First-principles data

Within DFT-LDA, UPtIn (P-62m) is found to have a total magnetic moment per atom of 0.70 Bohr magnetons per atom. Experimentally, UPtIn (P-62m) has a saturation moment per atom of 0.0833 μB (Fe2P type, polycrystal, 4.2 K, spontaneous moment). Within r2SCAN meta-GGA, Au substituting for V in C15 TaV2 (Fd-3m) (1 in 16) is found to have a lattice parameter a of 7.128 angstrom, an average of the 6 shortest interatomic distances from the doping site of 2.593 angstrom and a change in average atomic volume of 1.066 %. The (100) surface of TaNi5 (C2/m) (11.4 Å film) was studied in EAM (force field), where its E_surf equals 2.02 J m⁻². KLiCd3O4 (Cm, monoclinic) was studied in DFT-LDA (remark: doubtful: it includes the strain energy of another functional's geometry), where its ΔH_f equals -1.45 eV per atom.